Calculated properties

hexagonal Ga1 In1 Sc6 (101̄3) in P6̄m2; r²SCAN; surface energy γ 1.36 J/m²
cubic Cr2 Ta1 (311) in Fd3̄m, nonmagnetic calculation; r²SCAN; surface energy γ 3.54 J/m²
hexagonal C5 Ti1 W4 (101̄1) in P6₃/mmc; r²SCAN; surface energy γ 3.69 J/m²
tetragonal As5 B4 Ga1 (120) in I4̄; r²SCAN; surface energy γ 1.16 J/m²
orthorhombic Ir18 Ni8 Sn1 (310) in Immm, nonmagnetic calculation; r²SCAN; surface energy γ 2.45 J/m²
As2O5 in Pnma, (112) surface; r2SCAN+rVV10 (remark: perhaps lowered by a distortion); surface energy γ 0.95 J/m²
NaTlCu12Al16Th2O48 in Cmmm, (100) surface; r²SCAN (remark: may be polar); surface energy γ 1.70 J/m²
tetragonal Al1 Ge1 La1 O6 Sr1 (100) in P4₂/mmc; r²SCAN (remark: may be polar); surface energy γ 1.74 J/m²